First-principles data

PBEsol+DMFT gives NbOClBr₂ [C2] a largest persistent d-electron local moment in the paramagnet of 0.052 μB and a max. instantaneous d moment of 1.500 μB.
PBEsol+DMFT gives B2 NiMn [Pm-3m] (+1.5% axial strain in the [111] direction) a largest persistent d-electron local moment in the paramagnet of 3.658 μB and a max. instantaneous d moment of 3.786 μB.
PBEsol+DMFT predicts that intermetallic Ti₃Au [P4/mmm] ((001) in-plane biaxial strain of -1%) has a largest persistent d-electron local moment in the paramagnet of 0.223 μB, a max. instantaneous d moment of 1.686 μB and a mass enhancement m*/m of 1.220.
PBEsol+DMFT gives ReCoGe [P63/mmc] a largest persistent d-electron local moment in the paramagnet of 0.260 μB, a max. instantaneous d moment of 1.417 μB and a mass enhancement m*/m of 1.265.
PBEsol+DMFT predicts that LiRhS2 [P-3m1] has a largest persistent d-electron local moment in the paramagnet of 0.000 μB and a max. instantaneous d moment of 1.159 μB.
PBEsol+DMFT gives intermetallic RuGa₂ [Fddd] a largest persistent d-electron local moment in the paramagnet of 0.000 μB and a max. instantaneous d moment of 1.460 μB.
PBEsol+DMFT gives α-titanium (-2.4% strain along [1-100], no Poisson relaxation) a largest persistent d-electron local moment in the paramagnet of 0.136 μB, a max. instantaneous d moment of 1.676 μB and a mass enhancement m*/m of 1.200.
PBEsol+DMFT predicts that Na₂PdClBr₃ [Amm2] has a largest persistent d-electron local moment in the paramagnet of 0.000 μB and a max. instantaneous d moment of 0.801 μB.
PBEsol+DMFT gives intermetallic TaW₂Mo [Pm] a largest persistent d-electron local moment in the paramagnet of 0.000 μB, a max. instantaneous d moment of 1.727 μB and a mass enhancement m*/m of 1.024.
PBEsol+DMFT predicts that TiSe₂ (titanium diselenide) [Pbca] has a largest persistent d-electron local moment in the paramagnet of 0.062 μB and a max. instantaneous d moment of 1.491 μB.
PBEsol+DMFT predicts that intermetallic Co₃IrPt₈ [C2/m] has a largest persistent d-electron local moment in the paramagnet of 1.426 μB, a max. instantaneous d moment of 1.855 μB and a mass enhancement m*/m of 2.314.
PBEsol+DMFT predicts that the palladium tin germanide Pd₅SnGe [P4/mmm] has a largest persistent d-electron local moment in the paramagnet of 0.000 μB, a max. instantaneous d moment of 0.710 μB and a mass enhancement m*/m of 1.023.
PBEsol+DMFT predicts that the lithium chromium selenide LiCrSe₂ [R3m] has a largest persistent d-electron local moment in the paramagnet of 3.229 μB and a max. instantaneous d moment of 3.424 μB.
PBEsol+DMFT gives D019 WCo₃ [P6₃/mmc] ((0001) in-plane biaxial strain of -3%) a largest persistent d-electron local moment in the paramagnet of 0.209 μB, a max. instantaneous d moment of 1.442 μB and a mass enhancement m*/m of 1.482.
PBEsol+DMFT predicts that the bismuth titanium oxide BiTiO₃ [R-3c] has a largest persistent d-electron local moment in the paramagnet of 0.311 μB, a max. instantaneous d moment of 1.281 μB and a mass enhancement m*/m of 1.641.
PBEsol+DMFT predicts that MnCr₂S₄ (manganese thiochromite) [P-1] has a largest persistent d-electron local moment in the paramagnet of 4.474 μB and a max. instantaneous d moment of 4.538 μB.
PBEsol+DMFT gives the lanthanum cobalt lead silicide La₂Co₂PbSi [P4mm] (same cell size and shape as La₂Co₂GeSi) a largest persistent d-electron local moment in the paramagnet of 0.370 μB, a max. instantaneous d moment of 1.437 μB and a mass enhancement m*/m of 1.581.
PBEsol+DMFT gives intermetallic NbPt [P4/mmm] a largest persistent d-electron local moment in the paramagnet of 0.097 μB, a max. instantaneous d moment of 1.725 μB and a mass enhancement m*/m of 1.075.
PBEsol+DMFT predicts that O1-nickel dioxide has a largest persistent d-electron local moment in the paramagnet of 0.000 μB and a max. instantaneous d moment of 1.191 μB.
PBEsol+DMFT predicts that intermetallic ScZnCoGa [F-43m] has a largest persistent d-electron local moment in the paramagnet of 0.487 μB, a max. instantaneous d moment of 1.446 μB and a mass enhancement m*/m of 1.508.
PBEsol+DMFT gives Ti3Cu4 [I4/mmm] (-2% biaxial strain in the (001) plane) a largest persistent d-electron local moment in the paramagnet of 0.384 μB, a max. instantaneous d moment of 1.701 μB and a mass enhancement m*/m of 1.321.
PBEsol+DMFT gives LaTi₂Si₂N [I4/mmm] (same cell size and shape as LaRu₂Si₂N) a largest persistent d-electron local moment in the paramagnet of 0.297 μB, a max. instantaneous d moment of 1.677 μB and a mass enhancement m*/m of 1.228.
PBEsol+DMFT gives intermetallic Hf₂NiAl₃ [R-3m] a largest persistent d-electron local moment in the paramagnet of 0.070 μB, a max. instantaneous d moment of 1.021 μB and a mass enhancement m*/m of 1.061.
PBEsol+DMFT gives the tantalum zirconium vanadium nitride TaZrVN₃ [P3] (same cell size and shape as TaNbVN₃) a largest persistent d-electron local moment in the paramagnet of 0.165 μB, a max. instantaneous d moment of 1.709 μB and a mass enhancement m*/m of 1.133.